Computed values

La3Lu2Al3O12 (Ia-3d), (100)-oriented surface by DFT (r2SCAN) (remark: may be polar) → surface energy 1.63 J/m2